{"formula": "alpha-Al2O3", "sg": "R-3c", "case": "C on Al's site next to Ga on Al's site, charge +3, spin 1, about C1 symmetry, nucleus: O with 4 Al at 1.87 to 2.07 Å, 2.44 Å from the atom with the most spin", "xc": "PBEsol on HSE06 geometries", "remark": "the sign means little, as η is near 1", "¹⁷O nuclear quadrupole coupling e²Qq/h [MHz]": 1.23}
{"formula": "m-HfO2", "case": "defect pair of tungsten on the hafnium site and a hafnium vacancy, charge -3, spin 1/2, about C1 symmetry, nucleus: O with 1 W at 1.81 Å and 1 Hf at 2.06 Å, 1.81 Å from the atom with the most spin", "xc": "r2SCAN on HSE06 geometries", "¹⁷O nuclear quadrupole coupling e²Qq/h [MHz]": 2.62, "Voronoi spin population of the atom [electrons]": 0.000}